Calculated properties

[OFR2] MgMnNi4Au2N2 (I4/mmm) (remark: not the ground state): atomic volume = 11.6 Å³ per atom
[GFN1-xTB (tight binding)] B20 CoSi (P213): frequency of the lowest Γ-point optical mode (negative values denote imaginary frequencies) = 166.8 cm^-1
[rVV10] 1T-MnSe2: average DOS within approximately ±0.4 eV of the Fermi level = 0.570 states/eV per atom, spin polarisation near the Fermi level = -21.02 %, maximum atom-resolved spin moment = 2.969 μ_B [experiment: MnSe2 (cubic, Pa-3): ordered moment 5 μB (for Mn, 4.2 K)]
[B3PW91] sphalerite-type CdSe (remark: without LO-TO splitting): ω_max(Γ) = 162 cm^-1 [experiment: zone-centre TO phonon 169 cm⁻¹ (zincblende, 300 K)]
[r²SCAN+rVV10] W4SeTe7 (Cm), -0.8% [001] uniaxial strain (remark: without LO-TO splitting): ω_max(Γ) = 265 cm^-1
[PBEsol] Y3AlN4 (R3m): frequency of the lowest Γ-point optical mode (negative values denote imaginary frequencies) = 47.62 cm^-1, mean clamped-ion dielectric constant = 6.747, n_avg (long-wavelength limit, mean over directions) = 2.598, linear birefringence (e-ray index minus o-ray index) = -0.146
[r2SCAN] Sc2FeRuIn2 (Amm2): atomic volume = 17.7 Å³ per atom
[r²SCAN-L] Ni3Si (I4/mmm): average DOS within approximately ±0.2 eV of the Fermi level = 0.648 states/eV per atom, Fermi velocity averaged over the Fermi surface = 3.616 10⁵ m/s, total-energy difference E − E_Pm-3m = 42.70 meV/atom